Simulation summary

[rev-vdW-DF2//r2SCAN+rVV10] methyl-functionalized amorphous SiO2 (model of SiOCH) with 2.8 Si-CH3/nm² and 1.4 OH/nm², dicarbonyl(cyclopentadienyl)cobalt adsorbed on a full inhibitor layer of bis(dimethylamino)dimethylsilane (bound by SiMe2(NMe2)2 + H* → SiC4H12N* + C2H7N; 0.7 per nm²), surface cell area 1.45 nm² (remark: not checked against measurements; one patch of a glass that a learned potential made; the slab may have a lower form): molecular adsorption energy (negative if bound) = -0.50 eV
[rev-vdW-DF2//r2SCAN+rVV10] clean Ru(0001), (cyclopentadienyl)tris(dimethylamido)hafnium adsorbed on a full inhibitor layer of iodoethane (bound by EtI → C2H4* + I* + ½ H2; 2.5 per nm²), surface cell area 1.57 nm² (remark: not checked against measurements): molecular adsorption energy (negative if bound) = -0.75 eV
[optB88-vdW//r2SCAN+rVV10] clean TiN (100) facet, tricarbonyl(trimethylenemethane)ruthenium adsorbed on a full inhibitor layer of pivalic acid (bound by tBuCOOH → C5H9O2* + ½ H2; 3.9 per nm²), surface cell area 1.78 nm² (remark: not checked against measurements; its electronic state is in doubt; the reference layer relaxed to a lower form): molecular adsorption energy (negative if bound) = -0.49 eV
[r2SCAN+rVV10] a-Si3N4 surface bearing 4.3 NH2 groups and 4.3 NH groups per nm², bis(ethylcyclopentadienyl)ruthenium adsorbed on a full inhibitor layer of HCOOH (bound by HCOOH + NH2* → CHO2* + NH3; 4.3 per nm²), surface cell area 1.16 nm² (remark: not checked against measurements; one patch of a glass that a learned potential made; the slab has a lower form): molecular adsorption energy (negative if bound) = -1.10 eV
[rev-vdW-DF2//r2SCAN+rVV10] clean W(110), (diisopropylamino)silane adsorbed on a full inhibitor layer of (dimethylamino)trimethylsilane (bound by SiMe3(NMe2) → SiC5H14N* + ½ H2; 2.0 per nm²), surface cell area 1.48 nm² (remark: not checked against measurements; the inhibitors move aside, over an unknown barrier): molecular adsorption energy (negative if bound) = -0.93 eV